Simulation summary

[PBEsol ΔSCF on r2SCAN+rVV10 geometries] adsorbate-free Cu(111), surface Cu atom (bonded to 9 Cu, and to O of the adsorbate; 0.1 Å above the adsorbate-free surface's top heavy atom) beside intact adsorbed CF3COOH, coverage 1.14 per nm² (remark: its lab check passed, but had no case like this): Fermi-referenced Cu 2p3/2 XPS binding energy calibrated to a single measured peak = 932.47 eV, ΔEB(Cu 2p3/2) relative to the substrate line = -0.34 eV